DFT results

Calculations on a Ru-for-Ta substitution (Ru_{Ta}) in Ta₄N₃ in I4/mmm (ordered alloy, most stable of the symmetry-inequivalent sites) with optB86b-vdW on r2SCAN geometries (remark: not checked against measurements) yield a dissolution energy of Ru with elemental bulk Ru and Ta as reference states of 2.31 eV. Calculations on a Li-for-Cu substitution (Li_{Cu}) in copper dialuminide in I4/mcm with optB86b-vdW on r2SCAN geometries (remark: not checked against measurements) yield a dissolution energy of Li with elemental bulk Li and Cu as reference states of 0.56 eV. Calculations on the N interstitial (Nᵢ) in nickel in Fm3̄m (FM, lowest-energy site, N coordinated by 6 Ni, relative to N₂ gas) with r2SCAN on rescaled RPBE geometries (remark: the same calculation in RPBE missed its lab check on heats of solution; this functional tends to overestimate metals' moments) yield an energy of solution ΔE_sol (ZPE not included) of 1.14 eV and an energy of solution E_sol corrected for zero-point vibrations using RPBE frequencies of 1.16 eV. With r2SCAN+rVV10, we obtain for one Kr atom in hydrogenated amorphous silicon nitride (SiN:H) with 20% H (modelled as Si44N62H26) (at one cell's lowest site, centred 0.73 Å from the nearest atom of the undisturbed glass, closest contact Kr to H 2.29 Å) (remark: not checked against measurements; the glass is a bond-switching model) a gas insertion energy E_ins (w.r.t. the free gas, negative for binding) of 0.45 eV and a ZPE correction to the solution energy of 0.02 eV. With PBEsol on rescaled r2SCAN geometries, we obtain for one N atom captured by the Ti monovacancy in titanium monosilicide in Pnma (N with 2 Si and 3 Ti neighbors, including Ti vacancy formation, chemical potentials from gaseous N₂ for N and the pure element for Ti) (remark: not checked against measurements) an energy of solution ΔE_sol (ZPE not included) of 3.02 eV and a solution energy including r2SCAN zero-point energy of 3.03 eV. Calculations on one H2 molecule in MgSiO₃ in the amorphous state (lowest-energy interstitial site of one cell, centre 2.45 Å from the nearest pristine host atom, shortest contact with the host H···Mg 2.43 Å) with r2SCAN+rVV10 (remark: not checked against measurements; a learned potential made the glass) yield a gas insertion energy E_ins (w.r.t. the free gas, negative for binding) of -0.14 eV and a ZPE correction to the solution energy of 0.12 eV. With PBEsol on r2SCAN geometries, we obtain for an additional Cu atom in phosphosilicate glass (PSG) containing one P atom for every eight Si atoms (in charge state +2, E_F = (E_VBM + E_CBM)/2, averaged over the most favourable site per cell) (remark: not checked against measurements; the glass is a bond-switching model) a formation energy with μ_Cu = E(bulk Cu) of 4.33 eV and a solution energy referenced to the isolated Cu atom of 0.26 eV. With HSE06 on r2SCAN geometries, we obtain for interstitial Zn in amorphous Al₃O₃N (in charge state +2, E_F = (E_VBM + E_CBM)/2, averaged over the most favourable site per cell) (remark: not checked against measurements; a learned potential made the glass; the glass settled further in some cells) a solution energy referenced to the isolated Zn atom of -0.32 eV. With optB86b-vdW on r2SCAN geometries, we obtain for a W-for-Ti substitution (W_{Ti}) in Ti₂AlN in P6₃/mmc (remark: not checked against measurements) a dissolution energy of W with elemental bulk W and Ti as reference states of 1.90 eV. Calculations on one H2 molecule in amorphous Ta2O5 (at one cell's lowest site, centred 2.59 Å from the nearest atom of the undisturbed glass, closest contact H to O 2.36 Å) with r2SCAN+rVV10 (remark: not checked against measurements; a learned potential made the glass) yield a gas insertion energy E_ins (w.r.t. the free gas, negative for binding) of -0.10 eV and a ZPE correction to the solution energy of 0.09 eV. With RPBE on rescaled r2SCAN geometries, we obtain for one C atom captured by the Ti monovacancy in titanium disilicide in Fddd (4 Si around C, vacancy creation plus C insertion, diamond and elemental Ti reservoirs) (remark: not checked against measurements) an energy of solution ΔE_sol (ZPE not included) of 5.25 eV. Calculations on the S interstitial (Sᵢ) in scandium trialuminide in Pm3̄m (ground-state configuration, S in 5-fold Al coordination, matrix Al forced out of lattice positions, gaseous S₂ as sulfur reservoir) with PBEsol on rescaled r2SCAN geometries (remark: not checked against measurements) yield an energy of solution ΔE_sol (ZPE not included) of 1.24 eV and a solution energy including r2SCAN zero-point energy of 1.26 eV. Calculations on interstitial Si in WN in Pm-3m with PBEsol on r2SCAN geometries (remark: not checked against measurements) yield a heat of solution of Si from bulk silicon of -0.70 eV. Calculations on an extra Sn atom in amorphous SiOₓ with x = 1.5 (charge 0, mean over cells' lowest sites) with HSE06 on r2SCAN geometries (remark: not checked against measurements; the glass is a bond-switching model) yield a solution energy referenced to the isolated Sn atom of -0.45 eV. With r2SCAN meta-GGA, we obtain for the Sn interstitial (Snᵢ) in ditantalum nitride in P3̄1m (remark: not checked against measurements) a heat of solution of Sn from bulk tin of 9.05 eV. Calculations on one CO2 molecule in amorphous SiCN:H with a hydrogen content of 21 at.% (simulation cell Si₄₆N₃₂C₂₆H₂₈) (lowest-energy interstitial site of one cell, centre 2.44 Å from the nearest pristine host atom, shortest contact with the host C···H 2.52 Å) with rev-vdW-DF2 on r2SCAN+rVV10 geometries (remark: not checked against measurements; the glass is a bond-switching model; for the intact gas, which may also react with the glass) yield a gas insertion energy E_ins (w.r.t. the free gas, negative for binding) of -0.38 eV. Calculations on nickel interstitial in hydrogenated silicon nitride glass (SiN:H), 20 at.% hydrogen (in charge state +1, E_F = (E_VBM + E_CBM)/2, averaged over the most favourable site per cell) with r2SCAN meta-GGA (remark: not checked against measurements; the glass is a bond-switching model) yield a formation energy with μ_Ni = E(bulk Ni) of 1.70 eV and a solution energy referenced to the isolated Ni atom of -2.89 eV. Calculations on an Al-for-N substitution (Al_{N}) in Nb₄N₃ in I4/mmm (lowest-energy inequivalent site, rich limits bounded by the elemental phases or spontaneous vacancy formation, competing compounds not considered) with RPBE on r2SCAN geometries (remark: not checked against measurements) yield an E_sol(Al), Nb-rich, μ_Al = E_bulk(Al) of 4.71 eV and an E_sol(Al), N-rich, μ_Al = E_bulk(Al) of 6.54 eV. Calculations on a Zn-for-Si substitution (Zn_{Si}) in nickel monosilicide in Pnma with PBEsol on r2SCAN geometries (remark: not checked against measurements) yield a dissolution energy of Zn with elemental bulk Zn and Si as reference states of 0.72 eV. With optB86b-vdW on r2SCAN geometries, we obtain for a Ti-for-Si substitution (Ti_{Si}) in molybdenum disilicide in I4/mmm (Δμ_i ≤ 0 and vacancy E_f ≥ 0 as the only bounds on the rich limits, no limits from other compounds) (remark: not checked against measurements; may not be converged with the cell's size) an E_sol(Ti), Mo-rich, μ_Ti = E_bulk(Ti) of 0.13 eV and an E_sol(Ti), Si-rich, μ_Ti = E_bulk(Ti) of 0.81 eV. Calculations on one HF molecule in amorphous Si₄₀C₄₄H₆₀ (SiC:H, [H] = 42 at.%) (lowest-energy interstitial site of one cell, centre 2.38 Å from the nearest pristine host atom, shortest contact with the host H···C 1.79 Å) with PBE0-D3(BJ) on r2SCAN+rVV10 geometries (remark: not checked against measurements; the glass is a bond-switching model) yield a gas insertion energy E_ins (w.r.t. the free gas, negative for binding) of -0.42 eV. With PBE0-D3(BJ) on r2SCAN+rVV10 geometries, we obtain for one H2O molecule in InGaZnO₄ in the amorphous state (lowest-energy interstitial site of one cell, centre 2.33 Å from the nearest pristine host atom, shortest contact with the host H···O 1.48 Å) (remark: not checked against measurements; a learned potential made the glass; bonds of the glass change; for the intact gas, which may also react with the glass) a gas insertion energy E_ins (w.r.t. the free gas, negative for binding) of -1.08 eV. With PBEsol on rescaled r2SCAN geometries, we obtain for one N atom captured by the C monovacancy in tantalum carbide in Fm3̄m (N coordination: 6 Ta, incl. E_f(V_C) vs. elemental C, N source: NH₃, H₂ released) (remark: not checked against measurements) an energy of solution ΔE_sol (ZPE not included) of 0.31 eV and a solution energy including r2SCAN zero-point energy of -0.12 eV. Calculations on H trapped at a vacancy of Hf in HfN in Fm-3m (H next to 1 N, including the vacancy's formation, H taken from H2 gas, removed Hf referred to the pure element) with r2SCAN meta-GGA (remark: not checked against measurements) yield an energy of solution ΔE_sol (ZPE not included) of 2.48 eV and a zero-point-corrected energy of solution ΔE_sol of 2.62 eV. With PBEsol on r2SCAN geometries, we obtain for interstitial Mo in amorphous TiO₂ (in charge state +3, E_F = (E_VBM + E_CBM)/2, averaged over the most favourable site per cell) (remark: not checked against measurements; a learned potential made the glass; this method may prefer other sites) a formation energy with μ_Mo = E(bulk Mo) of -2.47 eV and a solution energy referenced to the isolated Mo atom of -9.59 eV. With PBEsol on rescaled r2SCAN geometries, we obtain for one O atom captured by the Co monovacancy in cobalt monosilicide in P2₁3 (O adjacent to 2 Si and 1 Co, including the cost of creating the vacancy, H₂O as O source with H₂ as by-product, elemental reservoir for the removed Co) (remark: not checked against measurements) an energy of solution ΔE_sol (ZPE not included) of 3.69 eV and a solution energy including r2SCAN zero-point energy of 3.48 eV. Calculations on an extra Rh atom in amorphous Si3N4 (charge +1, Fermi level at mid-gap, mean over cells' lowest sites) with DD-PBE0 on r2SCAN geometries (remark: not checked against measurements; a learned potential made the glass; the guest binds to a flaw of the glass in some cells) yield a solution energy referenced to the isolated Rh atom of -3.01 eV. Calculations on the W interstitial (Wᵢ) in tantalum hemicarbide in P3̄m1 with optB86b-vdW on r2SCAN geometries (remark: not checked against measurements) yield a heat of solution of W from bulk tungsten of 7.86 eV. Calculations on one boron atom captured by a single vacancy in copper in Fm3̄m (B neighboring 12 Cu, incl. vacancy formation, μ_B from B₂H₆ with H₂ as product) with r2SCAN+rVV10 on rescaled r2SCAN geometries (remark: not checked against measurements) yield an energy of solution ΔE_sol (ZPE not included) of 1.79 eV and a solution energy including r2SCAN zero-point energy of 1.37 eV. With r2SCAN+rVV10 on r2SCAN geometries, we obtain for interstitial Ru in amorphous Y₂Si₂O₇ (in charge state +2, E_F = (E_VBM + E_CBM)/2, averaged over the most favourable site per cell) (remark: not checked against measurements; a learned potential made the glass) a formation energy with μ_Ru = E(bulk Ru) of 3.11 eV and a solution energy referenced to the isolated Ru atom of -3.56 eV. With PBE0-D3(BJ) on r2SCAN+rVV10 geometries, we obtain for one N2 molecule in HfSiO₄ in the amorphous state (lowest-energy interstitial site of one cell, centre 2.97 Å from the nearest pristine host atom, shortest contact with the host N···Hf 2.65 Å) (remark: not checked against measurements; a learned potential made the glass) a gas insertion energy E_ins (w.r.t. the free gas, negative for binding) of -0.34 eV. Calculations on interstitial Y in amorphous TiN (relaxed from the largest voids, site-averaged) with PBEsol on r2SCAN geometries (remark: not checked against measurements; a learned potential made the glass; the glass settled further at some sites) yield a formation energy with μ_Y = E(bulk Y) of -1.51 eV.